Calculated properties

Cs2Sn(IO3)6 (R-3)
functional: r²SCAN
average Bader volume per Cs atom: 32.9 Å^3
average Bader volume per Sn atom: 9.8 Å^3
average Bader volume per I atom: 17.4 Å^3
average Bader volume per O atom: 16.2 Å^3

lanthanum tungsten nitride (LaWN3) (No. 99)
functional: r²SCAN
average Bader volume per La atom: 18.4 Å^3
average Bader volume per W atom: 9.9 Å^3
average Bader volume per N atom: 13.0 Å^3

C12H18O2S (P-1)
functional: r²SCAN+rVV10
average Bader volume per C atom: 8.3 Å^3
average Bader volume per H atom: 6.3 Å^3
average Bader volume per O atom: 14.5 Å^3
average Bader volume per S atom: 24.2 Å^3

Ru2AlSi (Fm-3m)
functional: r²SCAN
average Bader volume per Ru atom: 17.9 Å^3
average Bader volume per Al atom: 4.3 Å^3
average Bader volume per Si atom: 10.4 Å^3

Al1 Ca3 Cu2 Ni6 (No. 166)
functional: r²SCAN
average Bader volume per Ca atom: 12.7 Å^3
average Bader volume per Ni atom: 17.0 Å^3
average Bader volume per Cu atom: 14.3 Å^3
average Bader volume per Al atom: 10.4 Å^3

Mo2 O13 V4 (No. 1)
functional: r²SCAN+U
average Bader volume per V atom: 7.9 Å^3
average Bader volume per Mo atom: 10.7 Å^3
average Bader volume per O atom: 14.1 Å^3

Rb4CuZn3F12 (I4/mmm)
functional: r²SCAN+U
average Bader volume per Rb atom: 21.4 Å^3
average Bader volume per Cu atom: 8.8 Å^3
average Bader volume per Zn atom: 8.6 Å^3
average Bader volume per F atom: 13.1 Å^3

ordered Sn0.8Ge0.2Te (No. 79)
functional: r²SCAN+rVV10
average Bader volume per Sn atom: 25.7 Å^3
average Bader volume per Ge atom: 22.0 Å^3
average Bader volume per Te atom: 36.8 Å^3

As1 Ba1 Mg1 P1 Sr1 (No. 36)
functional: r²SCAN+rVV10
average Bader volume per Ba atom: 28.8 Å^3
average Bader volume per Sr atom: 21.4 Å^3
average Bader volume per Mg atom: 7.3 Å^3
average Bader volume per As atom: 48.8 Å^3
average Bader volume per P atom: 39.8 Å^3

Cl3 Eu2 O1 (No. 12)
functional: r²SCAN
average Bader volume per Eu atom: 17.8 Å^3
average Bader volume per O atom: 16.6 Å^3
average Bader volume per Cl atom: 31.1 Å^3

I8 Li1 Sc3 (No. 166)
functional: r²SCAN+rVV10
average Bader volume per Li atom: 4.0 Å^3
average Bader volume per Sc atom: 12.5 Å^3
average Bader volume per I atom: 45.8 Å^3

ordered K0.5Na0.5CaBi (No. 99)
functional: r²SCAN+rVV10
average Bader volume per K atom: 25.8 Å^3
average Bader volume per Na atom: 14.4 Å^3
average Bader volume per Ca atom: 17.1 Å^3
average Bader volume per Bi atom: 77.0 Å^3

F4 Pd1 Tl2 (No. 12)
functional: r²SCAN
average Bader volume per Tl atom: 27.9 Å^3
average Bader volume per Pd atom: 20.7 Å^3
average Bader volume per F atom: 14.2 Å^3

Ca2 Ga5 Zn12 (No. 166)
functional: r²SCAN
average Bader volume per Ca atom: 14.0 Å^3
average Bader volume per Zn atom: 16.5 Å^3
average Bader volume per Ga atom: 17.6 Å^3

Cs1 Hg1 I1 (No. 164)
functional: r²SCAN+rVV10
average Bader volume per Cs atom: 40.0 Å^3
average Bader volume per Hg atom: 45.0 Å^3
average Bader volume per I atom: 57.6 Å^3

Ni5 Sc1 Zn7 (No. 44)
functional: r²SCAN
average Bader volume per Sc atom: 11.3 Å^3
average Bader volume per Ni atom: 12.9 Å^3
average Bader volume per Zn atom: 13.4 Å^3

Na4Bi2O5 (P-1)
functional: r²SCAN
average Bader volume per Na atom: 8.7 Å^3
average Bader volume per Bi atom: 24.2 Å^3
average Bader volume per O atom: 17.8 Å^3

Bi6 Fe1 Nb3 O18 (No. 1)
functional: r²SCAN+U
average Bader volume per Bi atom: 18.3 Å^3
average Bader volume per Fe atom: 8.1 Å^3
average Bader volume per Nb atom: 9.3 Å^3
average Bader volume per O atom: 13.2 Å^3

ordered BaPt3As0.5P0.5 (No. 166)
functional: r²SCAN
average Bader volume per Ba atom: 24.6 Å^3
average Bader volume per Pt atom: 21.8 Å^3
average Bader volume per As atom: 16.7 Å^3
average Bader volume per P atom: 12.8 Å^3

B4 Bi4 O14 (No. 2)
functional: r²SCAN
average Bader volume per Bi atom: 20.4 Å^3
average Bader volume per B atom: 1.6 Å^3
average Bader volume per O atom: 15.8 Å^3

AuSb2O6 (P42/mnm)
functional: r²SCAN
average Bader volume per Au atom: 16.5 Å^3
average Bader volume per Sb atom: 9.4 Å^3
average Bader volume per O atom: 12.6 Å^3

Ga1 Y2 Zn7 (No. 115)
functional: r²SCAN
average Bader volume per Y atom: 16.7 Å^3
average Bader volume per Zn atom: 17.8 Å^3
average Bader volume per Ga atom: 19.1 Å^3

Ag3 Ba2 Mg1 (No. 69)
functional: r²SCAN
average Bader volume per Ba atom: 30.9 Å^3
average Bader volume per Mg atom: 17.4 Å^3
average Bader volume per Ag atom: 36.3 Å^3

Rh2 Sn1 Zn1 (No. 225)
functional: r²SCAN
average Bader volume per Rh atom: 17.0 Å^3
average Bader volume per Zn atom: 11.0 Å^3
average Bader volume per Sn atom: 14.8 Å^3